crystal, case, theory, remark, net spin moment (charge state +6) [μB]
substitutional N on an O site with added H near the amorphous Al2O3/amorphous In3GaZn2O8 interface, 0.1 Å into the amorphous In3GaZn2O8 from interface 1, HSE06, one site in one model; the passivant doesn't stay bonded at the defect; its depth differs with its charge, 0.00